Simulation summary

GaO₅PbTa [C2/c] by r2SCAN shifted to the HSE06 gap → RI at 589 nm (17° from the c axis) 2.16, index of refraction along b at a wavelength of 589 nm 2.20, refractive index n at 41° from [100] (λ = 589 nm) 2.23